Formula & System & Theory & Wiberg bond order (WBO) of the scandium–oxygen bond to the leaving group & Intrinsic atomic orbital (IAO) charge on the Sc center [e] & IAO atomic charge on the departing O atom [e] \\
\hline
second transition state in the aqueous cleavage of the Sc-O bond of Sc(OH)2(H2O)-OSi(OH)3 (a cluster model of a silicate of Sc) by HF with H3O⁺ & 3 further explicit waters, etchant at 1 mol/L, its parts already together, a path on which the metal first binds the new group; at this point: 2 H transfers & ωB97M-V/SMD//B3LYP-D4 & 0.34 & 1.42 & -0.96 \\
second transition state for Sc–O bond cleavage in Sc(OH)2(H2O)-OSc(OH)2(H2O) (Sc2O3 cluster model) by H3PO4 in aqueous solution & 3 further explicit waters, etchant at 1 mol/L, a path on which the metal first binds the new group; at this point: Sc-O breaks and H transfer & ωB97M-V/SMD//B3LYP-D4 & 0.20 & 1.32 & -0.76 \\